perovskite SrZrO3:Al,Nb (1 Al_Zr + 1 Nb_Zr per 8 f.u.), lowest-energy ordering found, zero-stress cell, space group P-1, pseudocubic lattice parameters a ≤ b ≤ c, single domain at 0 K under fixed strain
functional: r2SCAN+rVV10 with PBEsol's Born charges and ε∞
remark: this method missed its lab check
lowest principal static permittivity: 34.1
middle principal static permittivity: 37.1
highest principal static permittivity: 71.0

GaAs, Ga–Cu defect pair (Ga_As–Cu_Ga), lowest-energy structure taken separately for each charge
functional: DD-r2SCAN
relaxation volume (charge -1, Fermi level at the valence band top): -1.8 Å³
relaxation volume (charge -1, Fermi level at the conduction band bottom): -20.1 Å³
slope of the formation energy with tensile biaxial strain in the (001) plane (charge -1, Fermi level at the valence band top, minimum over orientations): -16 meV/%
slope of the formation energy with tensile biaxial strain in the (001) plane (charge -1, Fermi level at the valence band top, maximum over orientations): 23 meV/%
slope of the formation energy with tensile strain under uniaxial stress along [110] (charge -1, Fermi level at the valence band top, minimum over orientations): -67 meV/%
slope of the formation energy with tensile strain under uniaxial stress along [110] (charge -1, Fermi level at the valence band top, maximum over orientations): 52 meV/%

(2×2) phase of fcc-site O on Ir(111) at 1/4 ML coverage, surface Ir atom (bonded to 9 Ir, and to Cl of the adsorbate; 1.2 Å below the adsorbate-free surface's top heavy atom) beside intact adsorbed GeCl4, adsorbate coverage of 0.98 per nm²
functional: RPBE ΔSCF on r2SCAN+rVV10 geometries
remark: its lab check passed, but had no case like this; at best metastable, as a reacted form is lower
core-level Ir 4f7/2 binding energy (from the Fermi level, calibrated to one measured line): 60.48 eV
core-level Ir 4f7/2 binding-energy shift (relative to the substrate's own line): -0.33 eV

amorphous oxide with a metal composition of In:Ga:Zn = 5:1:6, Ga atom (bonded to 5 O; to 4 O without the defect; 3.31 Å from the defect) at an O vacancy (charge +2; the missing O was bonded to 2 In and 2 Zn; nearest metals Zn at 2.2 Å, In at 2.2 Å, Zn at 2.6 Å, In at 2.6 Å and Ga at 3.3 Å)
functional: HSE06 on r2SCAN geometries
remark: such values missed their lab check; a learned potential made the glass
quadrupole coupling C_Q of ⁷¹Ga: -13.7 MHz

gaseous VCl3(OSiMe3)⁻, triplet, anion of: trichloro(trimethylsiloxo)vanadium
functional: ωB97X-D3(BJ)
shortest V-Cl distance (center to ligand): 2.258 Å
longest V-Cl distance (center to ligand): 2.265 Å
V-O distance: 1.813 Å
smallest Cl-V-Cl angle: 108 degrees
largest Cl-V-Cl angle: 111 degrees
smallest Cl-V-O angle: 107 degrees

the aqueous cleavage of the Si-Si bond of SiF3-SiF3 (a cluster model of silicon) by HF2⁻, 3 further explicit waters, etchant at 1 mol/L, associative path
functional: ωB97M-V/SMD//B3LYP-D4
remark: this method missed its lab check
electronic energy of the fourth transition state relative to the separated reactants (2 H transfers): -122.8 kJ/mol
electronic energy of the product complex relative to the separated reactants: -274.9 kJ/mol

hexagonal La2O3, vacancy–Zr defect pair (V_O–Zr_La), charge +1, on the O site with 6 La at 2.73 Å, atom: O with 1 Zr at 2.05 Å and 3 La at 2.43 to 2.47 Å, 2.1 Å from the defect
functional: PBEsol ΔSCF on r2SCAN geometries
remark: such values missed their lab check
core-level O 1s binding-energy shift (relative to the same site in the perfect crystal): 0.45 eV
core-level O 1s binding-energy shift (relative to the mean over O's sites in the perfect crystal): 0.58 eV

Ge [Fd-3m], Bi on Ge's site at the perfect screw dislocation, Burgers vector 1/2⟨110⟩, line along ⟨110⟩, core structure: glide set, reconstructed with a double period, one defect per 16.1 Å of line
functional: DFT-r2SCAN
remark: this method missed its lab check in Si; the clean core has a lower form, which was corrected for
binding energy to the dislocation (positive if they attract, charge +1): 0.38 eV

amorphous Si2N2O surface with 1.7 NH2/nm², 3.4 OH/nm² and 3.4 NH/nm², etch step (*NH)2(*O)SiF + HF(g) → (*NH)(*O)SiF2 + *NH2 (HF breaking the Si-N back bond), at the Si initially coordinated to one F (1.59 Å), one O (1.64 Å) and two N (1.69, 1.71 Å), cleavage of its 1.71 Å bond, 1.18 nm² surface cell
functional: HSE06-D3(BJ)//r2SCAN+rVV10
remark: r2SCAN+rVV10 missed its lab check on barriers; a higher saddle may lie on the way; its edge-sharing tetrahedra may be unusually reactive; one patch of a glass that a learned potential made; one site of one small amorphous model; the surface is metastable, as it has a lower form
activation barrier (from the adsorbed state): 1.31 eV

the gas-phase dissociative ionization e⁻ + SnMe3(NiPr2) → SnMe2(NiPr2)⁺ + CH3 + 2 e⁻
functional: PBE0-D3(BJ)//ωB97X-D3(BJ)
remark: not checked against measurements
thermochemical threshold energy at 0 K: 8.50 eV

MoN [Pnma], In replacing Mo (In_Mo), element-rich limits at μ_i = μ_i(pure element) or where a vacancy formation energy reaches zero, other compounds neglected
functional: DFT-r2SCAN
remark: not checked against measurements; the perfect host can distort, which makes this less sure
solution energy (Mo-rich, In from bulk In): 3.21 eV
solution energy (N-rich, In from bulk In): 2.18 eV

wurtzite GaN [P63mc], S on N's site next to a vacancy of Ga, net spin 3 μB at charge +1 and 2 μB at charge 0, in a metastable form at charge 0
functional: DFT-HSE06
remark: the spin is unsure; the carrier changes its orbital on the way; such barriers missed their lab check, and real ones can be far lower
Marcus capture barrier (electron capture at charge +1): 0.92 eV
classical capture barrier from the configuration-coordinate curves (hole capture at charge 0): 0.15 eV
Marcus capture barrier (hole capture at charge 0): 0.14 eV

amorphous InGaZnO4 with 6.9 OH per nm², band of the bend of OH bonded to In and Zr (the higher in wavenumber of 2 such; one mode per cell) at the reacting site before the step O-ZrCl3* + H2O → O-ZrCl2(OH)* + HCl (earlier: ZrCl4 binds at O-H and loses Cl as HCl), 1.2 nm² cell
functional: rev-vdW-DF2
remark: not checked against measurements; one small patch, and a learned potential made the glass; other bonds also changed, which the equation doesn't show
infrared intensity (per cell, field normal to the surface): 13 km/mol

transfer of one chlorine atom from ScCl3* to the surface, leaving ScCl2*, on Al3Sc(111) (Al/Sc-terminated, 8.6 preadsorbed CH3/nm²), surface cell area 1.16 nm²
functional: r2SCAN+rVV10//rev-vdW-DF2
remark: the same calculation in rev-vdW-DF2 missed its lab check on clean surfaces' barriers; any barrier to entering the layer is left out; only an estimate, as no saddle converged
energy of the transition state relative to the gas-phase reactant: 0.19 eV

Ga vacancy near the SiO2/GaN(1-100) interface, depth 6.3 Å in GaN from interface 1, 4 N nearest neighbours
functional: DFT-HSE06
remark: one site in one model; this method missed its lab check
transition level above valence band of amorphous SiO2 (-1/-2): 2.74 eV
transition level below conduction band of amorphous SiO2 (-1/-2): 4.73 eV
transition level above valence band of GaN (-2/-3): 2.36 eV
transition level below conduction band of GaN (-2/-3): 0.85 eV
transition level above valence band of amorphous SiO2 (-2/-3): 3.25 eV
transition level below conduction band of amorphous SiO2 (-2/-3): 4.22 eV

the third intermediate in the aqueous cleavage of the Si-N bond of SiF3-N(CH3)SiH3 (a cluster model of SiCN) by H3PO4, 3 further explicit waters, etchant at 1 mol/L, associative path; at this point: adduct
functional: ωB97M-V/SMD//B3LYP-D4
Si-N Wiberg bond order (bond to the leaving group): 0.45
intrinsic atomic orbital charge on the central Si: 1.93 e
intrinsic atomic orbital charge on the leaving N: -0.78 e

Ti5Si3 [P63/mcm], vacancy-mediated migration of Rh, replacing titanium, with a titanium-site vacancy as its partner
functional: RPBE on r2SCAN geometries
remark: not checked against measurements; activation energies built on it missed their lab check
migration barrier (along [001]): 2.59 eV
upper bound on the migration barrier (in all three dimensions): 3.11 eV
top of the highest hop in which the guest moves (above the lowest guest-vacancy pair): 2.53 eV

O_i point defect near the interface of a-Al2O3 on a-In3GaZn2O8, amorphous Al2O3 layer, 1.5 Å away from interface 2, bonded to 2 oxygen when the charge is +2, and to 2 aluminum and 1 gallium when it is -2
functional: DFT-HSE06
remark: one site in one model; the defect moves or rebonds away from this site; its depth differs with its charge
net spin moment (charge state -2): 0.00 μB
length of the O atom's shortest bond, to Al (charge state -2): 1.740 Å
intrinsic atomic orbital (IAO) charge of the O atom (charge state -2): -0.86 e

CaF2(111), reaction Ca* + 2 F* + 2 pyridine(g) → Ca vacancy + CaF2(py)2(g) (py = pyridine) at a top Ca atom (originally bonded to 7 F), 1.52 nm² cell
functional: ωB97M-V//r2SCAN+rVV10
remark: not checked against measurements
overall reaction energy per atom removed: 4.59 eV

gas-phase formation of SiHI2NHN(CH3)2 and H2 from SiH2I2 and (CH3)2NNH2 by protonolysis
functional: ωB97X-D3(BJ)
Si-H distance (reacting bond in the first reactant): 1.48 Å
Si-H Mayer bond order (reacting bond in the first reactant): 0.94
Hirshfeld charge on the Si in the first reactant: 0.24 e
H-N distance (reacting bond in the second reactant): 1.01 Å
H-N Mayer bond order (reacting bond in the second reactant): 0.99

α-cristobalite SiO2(101) with a single-silanol density of 4.9 nm⁻², reaction O-GaEt2* + H2 → O-GaHEt* + C2H6 (co-reactant's ligand exchange; following O-H* + GaEt3 → O-GaEt2* + C2H6; the grafted Ga is bonded to one O and one OH of the surface), 1.63 nm² supercell
functional: r2SCAN+rVV10
remark: charges from the smooth valence density
Bader charge of the reacting Ga atom at the transition state: 1.44 e
Bader charge of the reacting C atom at the transition state: -0.39 e

a-GaZnO (Ga:Zn = 1:1), Zn atom (bonded to 4 O at 1.89 to 2.00 Å), pristine, quenched model 8
functional: DFT-r2SCAN
remark: such values missed their lab check; a learned potential made the glass
quadrupole coupling C_Q of ⁶⁷Zn: -17.8 MHz
field-gradient asymmetry η: 0.14

4H-SiC, H–Ti defect pair (H_i–Ti_Si), 4H phase, q = -1, Si lattice site with 4 Si–C distances of 1.88–1.89 Å
functional: DFT-r2SCAN
Bader charge of C (one atom 3.5 Å from the defect's centre): -2.73 e
Bader charge of C (mean over 2 atoms 4.2 Å from the defect's centre): -2.73 e

hydroxylated anatase TiO2(001) surface with a terminal OH density of 4.7 nm⁻², reaction O-H* + SiH(NMe2)3 → O-SiH(NMe2)2* + HNMe2 (first ligand exchange), 1.28 nm² surface cell
functional: r2SCAN+rVV10
remark: this method missed its lab check on barriers; a barrierless path may exist; a higher saddle may lie on the way; a lower path may exist; the saddle covers only a later part of the step
activation barrier (from the start of the path): 0.38 eV
transition-state energy (relative to the separated reactants): -0.77 eV